Crystal, Theory, Remark, Barrier height for holes going from Al₀.₃₇₅Ga₀.₆₂₅N to In₀.₁₂₅Ga₀.₈₇₅N [eV]
"junction between Al₀.₃₇₅Ga₀.₆₂₅N and In₀.₁₂₅Ga₀.₈₇₅N, coherently strained to (0001)-oriented Al₀.₃₇₅Ga₀.₆₂₅N", HSE06 + SOC, this method failed a lab check: barrier for holes, -0.486